DFT results

r²SCAN+rVV10 run on free-standing slab model of the anatase (I41/amd) TiO2 (101) surface containing 6 cation layers, 2×1 cell, bare, doped with 1 N for O and 1 F for O per 39 Å² cell, dopants in the second cation layer (remark: not checked against measurements) finished: N incorporation energy from HF and NH3 with H2O formed = 1.504 eV per N, Δ(E_vac,near − E_vac,far) on doping (faces near to and far from the dopants) = -0.18 eV
LAK ΔSCF on r²SCAN geometries run on amorphous In-Ga-Zn-O (In:Ga:Zn = 4:1:1), hydroxyl's O at interstitial H (charge +1) (remark: a learned potential made the glass; without the cell's charged background, about 0.2 eV higher per unit of positive charge; some sites aren't minima in HSE06; some sites include a lasting rearrangement of the glass) finished: average O 1s chemical shift for oxygen bonded to 3 In (11 sites, relative to the mean oxygen binding energy in the defect-free film) = 1.80 eV
r²SCAN on HSE06 geometries run on 4H-SiC in P63mc, Ag on Si's site, 4H polytype, charge 0, spin 3/2, on the hexagonal site of Si, about C3v symmetry, nucleus: C with 4 Si at 1.88 Å, 4.77 Å from the atom with the most spin, mean of 6 alike finished: net unpaired spin inside the atomic Voronoi polyhedron = 0.034 electrons
HSE06 on r²SCAN geometries run on amorphous In-Ga-Zn oxide (In:Ga:Zn = 1:2:1), O atom (bonded to 3 Ga at 1.86 to 1.94 Å), defect-free, quenched sample 8 (remark: such values missed their lab check; a learned potential made the glass) finished: nuclear quadrupole coupling constant C_Q of ¹⁷O = 4.68 MHz
TASK run on near-interface Si vacancy in an a-SiO2/a-InGaZnO4 stack, 1.8 Å deep in a-SiO2, measured from interface 1 (remark: one site in one model; a metastable level in HSE06; includes a wider rearrangement of the stack; an unsure charge correction; the same calculation in HSE06 missed its lab check) finished: Fermi level above the amorphous InGaZnO4 VBM at which charge states -1 and -2 have equal formation energy = 1.09 eV
LC-ωPBE-D3(BJ)/SMD//B3LYP-D4 with no outer waters run on reaction [WO4]²⁻ + C6H5NO2 ⇌ [WO3(C6H4NO2)(OH)]²⁻ in aqueous solution, ligand, in any protonation state: picolinate (remark: not checked against measurements, and ωB97M-V/SMD's mean absolute error on binding constants is 9.3 log units) finished: base-10 logarithm of the equilibrium constant at 25 °C = 1.1
ωB97M-V/SMD//B3LYP-D4 run on the aqueous oxidation of the Si-Si bond of SiH2-SiH2 in the ring SiH2(SiH2)4 (a cluster model of amorphous silicon) by peracetic acid, 3 further explicit waters, etchant at 1 mol/L, multistep oxidation (remark: this method missed its lab check) finished: ΔG‡(25 °C, largest rise from reactants or any earlier minimum) = 105.2 kJ mol⁻¹, log10(k_Eyring/s⁻¹) per bond at 25 °C with 1 mol/L etchant = -5.6, decimal logarithm of the second-order Eyring rate coefficient per bond in dm³ mol⁻¹ s⁻¹ at 25 °C and infinite dilution = -5.6
PBE0-D3(BJ)/SMD//B3LYP-D4 with no outer waters run on aqueous conversion of [TaO(C2H4NO2)(OH)3]⁻ (distorted octahedral, singlet, ligand bound by 1 O on N and 1 carbonyl O, protonated at amide N) to [Ta(C2H4NO2)(OH)5]⁻ (pentagonal bipyramidal, singlet, ligand bound by 1 O on N and 1 carbonyl O, protonated at amide N), balanced by liquid water; ligand, in any protonation state: acetohydroxamate (remark: not checked against measurements) finished: standard Gibbs free energy change at 25 °C = 33.5 kJ mol⁻¹
PBE0-D3(BJ) on r²SCAN+rVV10 geometries run on Si32C16O48H32 supercell representing OSG (SiCOH) with one CH2 bridge per three oxygen bridges, reaction Si-O + CH3OH → Si-OCH3 + H-O of one molecule with one Si-O bond, one site selected for low final-state energy, d(Si–O) = 1.64 Å, ∠Si–O–Si = 135°, attacked Si with 3 O and 1 C neighbors, leaving O with 2 Si (remark: not checked against measurements; the glass is a bond-switching model) finished: pre-reactive complex energy relative to the separated reactants (free molecule and empty glass) = -0.43 eV
ωB97M-V//r²SCAN+rVV10 run on otherwise clean GaAs(110) surface, reaction Ga(C2H5)2* → GaC2H5* + H* + C2H4(g) (β-hydride elimination; the group's β H atom goes to a surface Ga atom that is three or more bonds from its site) at two bonded surface atoms (Ga-H and As-Ga(C2H5)2), 1.35 nm² surface cell (remark: not checked against measurements) finished: reaction barrier = 1.60 eV, ΔE‡_rev (adsorbed products) = 0.73 eV, ΔE‡_overall, largest rise from any state to a subsequent one, desorption step included = 1.60 eV
r²SCAN+rVV10 run on hydroxylated monoclinic ZrO2(001), with 7.5 bridging OH per nm², after replacing 0.9 OH per nm² by F, 1.07 nm² surface cell finished: nbb,broken per simulation cell = 0
r²SCAN+rVV10 run on antipolar orthorhombic (Pbca) Hf0.5Zr0.5O2 with Mg on 6.25% of the cation sites and compensating vacancies on 3.12% of the O sites, clamped to the polar phase's (111) plane at +2% biaxial strain, in its own lowest orientation, one quasi-random Hf15Zr15Mg2O62 cell finished: ECN of O = 3.4, mean bond distance of O to its bonded neighbours = 2.142 angstrom
r²SCAN ΔSCF run on amorphous In-Ga-Zn-O (In:Ga:Zn = 1:4:1), O atom (neighbours Ga at 1.86 Å (which has 4 O), Ga at 1.96 Å (3 O), In at 2.14 Å (6 O); 2.28 Å from the defect) at an O vacancy (charge 0; the missing O was bonded to 3 Ga; nearest metals Ga at 1.2 Å, Ga at 1.7 Å, Ga at 3.0 Å, Zn at 3.1 Å and Ga at 3.5 Å) (remark: not checked against measurements; a learned potential made the glass) finished: EB(O 1s) − ⟨EB(O 1s, defect-free film)⟩ = 0.16 eV
DD-RSH-CAM run on GaAlSb2 in P-4m2, Cu on Al's site, an ordered alloy (remark: spin-orbit coupling matters here, and is left out; may be too deep; less sure for a partly filled d or f shell; a charge may not be stable; this method missed its lab check) finished: transition level ε(-/2-) measured from the VBM = 0.49 eV, transition level ε(-/2-) measured down from the CBM = 0.68 eV
r²SCAN+rVV10 run on Ta(NMe2)5 adsorbed on hydroxylated wurtzite ZnO(10-10), with 3.0 terminal OH, 3.0 bridging OH and 3.0 H2O per nm², adsorbed without dissociation, 0.75/nm² (remark: the gap nearly closes, so it's sensitive to the cell and method; at best metastable, as a reacted form is lower in r2SCAN+rVV10) finished: substrate deformation energy E_def,sub = 0.54 eV, ΔE_def of the adsorbate = 0.78 eV, interaction energy between the distorted adsorbate and distorted surface = -2.41 eV, nonlocal correlation contribution to the adsorption energy (dispersion) = -0.94 eV
PBEsol ΔSCF on r²SCAN+rVV10 geometries run on bare Au(111) surface, surface Au atom (bonded to 9 Au, and to Mo of the adsorbate; 0.1 Å above the adsorbate-free surface's top heavy atom) beside the adsorbed product of the step MoO2Cl2 → MoO2Cl* + Cl*, surface coverage 0.86 nm⁻² (remark: its lab check passed, but had no case like this; the real surface's full reconstruction is left out; the product may have lower forms) finished: Au 4f7/2 core-level binding energy (CLBE, Fermi-level reference, aligned to one measured peak) = 83.97 eV, Au 4f7/2 core-level shift with respect to the substrate line = 0.03 eV
B3LYP-D4/C-PCM run on intermediate in the aqueous cleavage of the Si-O bond of Si(CH3)(OH)2-OSiH3 (a cluster model of a low-k organosilicate) by H3PO4, 4 further explicit waters, etchant at 1 mol/L, associative path; at this point: adduct finished: d(Si–O) for the bond to the leaving group = 1.730 angstrom
DD-r²SCAN run on aluminum nitride, Cr(Al), μ_tot(q = +1) = 2 μB, μ_tot(q = 0) = 3 μB (remark: such values missed their lab check) finished: vertical photoluminescence energy for electron capture at charge +1 = 2.93 eV, vertical defect-to-conduction-band transition energy, initial charge 0 = 4.81 eV, vertical photoluminescence energy for hole capture at charge 0 = 1.83 eV, vertical absorption energy for exciting a valence band electron to the defect at charge +1 = 3.72 eV
r²SCAN on HSE06 geometries run on monoclinic hafnium oxide in P21/c, Sn(Hf)-Cu(i) associate, charge +2, spin 1/2, about C1 symmetry, nucleus: Hf with 7 O at 2.04 to 2.23 Å and 1 Cu at 2.56 Å, 2.56 Å from the atom with the most spin finished: net unpaired spin inside the atomic Voronoi polyhedron = -0.006 electrons
r²SCAN+rVV10 run on O2 on OCH3-functionalized α-cristobalite SiO2(101) (4.9 OCH3 per nm²), adsorbed without dissociation, 0.61/nm² (remark: at best metastable, as a reacted form is lower in r2SCAN+rVV10) finished: shortest nonbonded distance from O of the adsorbed species to H of the substrate surface = 2.61 angstrom, largest O-O bond length change, adsorbed minus free molecule = 0.001 angstrom
rev-vdW-DF2//r²SCAN+rVV10 run on ZnCl2(s) in Pna21, etch reaction ZnCl2(s) + 2 HI(g) → ZnI2(g) + 2 HCl(g) (remark: only r2SCAN+rVV10 has a lab check's verdict) finished: ΔE_overall per atom removed = 0.81 eV
r²SCAN+rVV10//rev-vdW-DF2 run on CH3C(CH2)NCH(ads) → CH2C(CH2)NCH(ads) + H(ads) on NiSi(010) (Ni/Si termination, b < a < c) (remark: not checked against measurements) finished: ΔEr (each adsorbed species calculated separately) = 0.03 eV
PBE0-D3(BJ)//ωB97X-D3(BJ) run on gas-phase ligand exchange InF3 + Si(CH3)3(N(CH3)2) → In(N(CH3)2)F2 + SiF(CH3)3 (remark: not checked against measurements) finished: enthalpy of activation at 298 K (singlet pathway, from separated reactants) = -58.4 kJ mol⁻¹
r²SCAN ΔSCF run on amorphous Al2O3 sandwiched between W(110) electrodes with 6.2 additional O atoms/nm², O atom (bonded to 3 Al at 1.70 to 1.86 Å; 2.7 Å from the defect's centre; 3.3 Å into the amorphous Al2O3 from the electrode's outer plane) at interstitial O (1.4 Å outside the electrode's outer plane) in a stack (remark: atoms' shifts narrowly missed their lab check; one small model of the interface; the stack has a lower, rebuilt form; the oxide's binding energies are probably too high) finished: O 1s XPS peak position in binding energy (EF = 0, calibrated to one measured peak) = 531.72 eV